First-principles data

Task: estimate the HISS result for a (110)-oriented film of BeSnSb<sub>2</sub> (around 11 Å in thickness, indices relative to the ordered structure's axes, outermost Sb exchanged for P).
Answer: IP 5.2 eV

Q: What does HISS+SOC give for a (11-20)-oriented surface of Cs<sub>2</sub>Y<sub>2</sub>S<sub>3</sub>Te in P3m1, trigonal (4.1 Å slab)?
A: The IP is 5.3 eV.